- Ba2TaN3 [Cmcm]: r²SCAN shortest Ta–N bond length 1.92 Å, shortest Ba–N bond length 2.64 Å
- hexagonal Y2PdSb2 [P6_3mc]: r2SCAN+rVV10 shortest Pd–Sb bond length 2.70 Å, shortest Y–Pd bond length 2.94 Å, shortest Y–Sb bond length 3.06 Å
- Sc3FeRh4 [P4/mmm]: r²SCAN shortest Fe–Rh bond length 2.65 Å, shortest Sc–Rh bond length 2.76 Å
- monoclinic Na3CmI6 [C2]: r2SCAN+rVV10 shortest Cm–I bond length 3.09 Å, shortest Na–I bond length 3.15 Å